Computed values

[DFT-PBEsol] InSb-IV [Cmcm], Mn substituting for In (site 2 of 2), 1 in 12: unit-cell edge length a = 5.989 Å, b lattice parameter = 6.151 Å, lattice parameter c = 17.33 Å, mean dopant–neighbour distance over the 8 closest atoms = 3.065 Å, change in average atomic volume = -2.366 %
[DFT-r2SCAN] Cs3H2F [Immm], Ba_Cs center (site 2 of 2), 1/27 substitution: unit-cell edge length a = 4.389 Å, b lattice parameter = 6.203 Å, lattice parameter c = 13.24 Å, mean dopant–neighbour distance over the 6 closest atoms = 2.704 Å, change in average atomic volume = -0.521 %
[DFT-r2SCAN] Mg2Cd3Se2Te3 [Imm2]: unit-cell edge length a = 4.496 Å, b lattice parameter = 4.501 Å, lattice parameter c = 31.49 Å
[r2SCAN+D3(BJ)] α-arsenic telluride [C2/m], Cd_As center (6-fold site), 1/12 substitution: unit-cell edge length a = 14.68 Å, b lattice parameter = 3.984 Å, lattice parameter c = 10.03 Å, mean dopant–neighbour distance over the 6 closest atoms = 2.975 Å, change in average atomic volume = -0.081 %